Computed values

When Cu3Ga (space group P63/mmc) is calculated with PBE, the lattice constant a is 5.238 Å, the lattice constant c is 4.235 Å, the density is 8.595 g/cm³, the mean distance to the nearest neighbour is 2.598 Å and the shortest distance between two atoms is 2.594 Å.